{"compound": "ordered MgSe0.5S0.5", "space_group": "I-42d", "method": "DFT (r2SCAN)", "remark": "signs depend on the cell's orientation", "piezoelectric stress constant (e14) [C m⁻²]": -0.26, "piezoelectric stress constant (e36) [C m⁻²]": -0.26}
{"compound": "SrCaZnP2", "space_group": "Cmc21", "method": "DFT (r2SCAN)", "remark": "signs depend on the cell's orientation", "piezoelectric stress constant (e15) [C m⁻²]": 0.12, "piezoelectric stress constant (e24) [C m⁻²]": -0.64, "piezoelectric stress constant (e31) [C m⁻²]": 0.07, "piezoelectric stress constant (e32) [C m⁻²]": -0.83, "piezoelectric stress constant (e33) [C m⁻²]": 0.19}
{"compound": "Mg3MnTe4", "space_group": "P-4m2", "method": "r2SCAN+rVV10 and PBEsol+U", "remark": "signs depend on the cell's orientation", "piezoelectric stress constant (e15) [C m⁻²]": -0.13, "piezoelectric stress constant (e31) [C m⁻²]": -0.12}
{"compound": "MgAs4", "space_group": "P41212", "method": "DFT (r2SCAN)", "remark": "signs depend on the cell's orientation", "piezoelectric stress constant (e14) [C m⁻²]": -0.10}
{"compound": "Y2Ge2O7", "space_group": "P43212", "method": "DFT (r2SCAN)", "remark": "signs depend on the cell's orientation", "piezoelectric stress constant (e14) [C m⁻²]": 0.08}
{"compound": "MgV5O10", "space_group": "P1", "method": "r2SCAN+U and HSE06", "remark": "signs depend on the cell's orientation", "piezoelectric stress constant (e11) [C m⁻²]": -0.04, "piezoelectric stress constant (e12) [C m⁻²]": 0.52, "piezoelectric stress constant (e13) [C m⁻²]": 0.27, "piezoelectric stress constant (e14) [C m⁻²]": 0.05, "piezoelectric stress constant (e15) [C m⁻²]": -0.42, "piezoelectric stress constant (e16) [C m⁻²]": -0.14}
{"compound": "Ag3P11", "space_group": "Cm", "method": "DFT (r2SCAN)", "remark": "signs depend on the cell's orientation", "piezoelectric stress constant (e11) [C m⁻²]": 0.01, "piezoelectric stress constant (e12) [C m⁻²]": 0.02, "piezoelectric stress constant (e13) [C m⁻²]": 0.01, "piezoelectric stress constant (e15) [C m⁻²]": -0.11, "piezoelectric stress constant (e24) [C m⁻²]": 0.08, "piezoelectric stress constant (e26) [C m⁻²]": 0.02}
{"compound": "ordered Ge0.75Si0.25O2", "space_group": "P3221", "method": "DFT (r2SCAN)", "remark": "signs depend on the cell's orientation", "piezoelectric stress constant (e11) [C m⁻²]": -0.23, "piezoelectric stress constant (e14) [C m⁻²]": 0.15}
{"compound": "SnNbO4", "space_group": "Cm", "method": "DFT (r2SCAN)", "remark": "signs depend on the cell's orientation", "piezoelectric stress constant (e11) [C m⁻²]": -0.05, "piezoelectric stress constant (e12) [C m⁻²]": 1.46, "piezoelectric stress constant (e13) [C m⁻²]": 1.78, "piezoelectric stress constant (e15) [C m⁻²]": -0.07, "piezoelectric stress constant (e24) [C m⁻²]": 0.88, "piezoelectric stress constant (e26) [C m⁻²]": 0.37}
{"compound": "CaNb2F12", "space_group": "C2", "method": "r2SCAN+rVV10 and r2SCAN", "remark": "signs depend on the cell's orientation", "piezoelectric stress constant (e34) [C m⁻²]": -0.01, "piezoelectric stress constant (e36) [C m⁻²]": 0.01}
{"compound": "Nb2MoO8", "space_group": "P1", "method": "DFT (r2SCAN)", "remark": "signs depend on the cell's orientation", "piezoelectric stress constant (e21) [C m⁻²]": -0.26, "piezoelectric stress constant (e22) [C m⁻²]": 1.03, "piezoelectric stress constant (e23) [C m⁻²]": -0.14, "piezoelectric stress constant (e24) [C m⁻²]": -0.01, "piezoelectric stress constant (e25) [C m⁻²]": -0.02, "piezoelectric stress constant (e26) [C m⁻²]": 0.03}
{"compound": "SrPtIrO6", "space_group": "P312", "method": "r2SCAN and HSE06", "remark": "signs depend on the cell's orientation", "piezoelectric stress constant (e14) [C m⁻²]": -0.12, "piezoelectric stress constant (e22) [C m⁻²]": -0.18}
{"compound": "Al2S3", "space_group": "Cmc21", "method": "r2SCAN+rVV10 and r2SCAN", "remark": "signs depend on the cell's orientation", "piezoelectric stress constant (e15) [C m⁻²]": -0.26, "piezoelectric stress constant (e24) [C m⁻²]": -0.08, "piezoelectric stress constant (e31) [C m⁻²]": -0.24, "piezoelectric stress constant (e32) [C m⁻²]": -0.04, "piezoelectric stress constant (e33) [C m⁻²]": 0.21}
{"compound": "Sr8PtSi2O14", "space_group": "C2", "method": "DFT (r2SCAN)", "remark": "signs depend on the cell's orientation", "piezoelectric stress constant (e34) [C m⁻²]": 0.27, "piezoelectric stress constant (e36) [C m⁻²]": 0.04}
{"compound": "cadmium sulfide (CdS)", "space_group": "P63mc", "method": "r2SCAN+rVV10 and r2SCAN", "remark": "signs depend on the cell's orientation", "piezoelectric stress constant (e15) [C m⁻²]": -0.21, "piezoelectric stress constant (e31) [C m⁻²]": -0.22, "piezoelectric stress constant (e33) [C m⁻²]": 0.43}
{"compound": "LiSiON", "space_group": "Pca21", "method": "DFT (r2SCAN)", "remark": "signs depend on the cell's orientation", "piezoelectric stress constant (e15) [C m⁻²]": 0.10, "piezoelectric stress constant (e24) [C m⁻²]": 0.16, "piezoelectric stress constant (e31) [C m⁻²]": 0.07, "piezoelectric stress constant (e32) [C m⁻²]": 0.25, "piezoelectric stress constant (e33) [C m⁻²]": -1.15}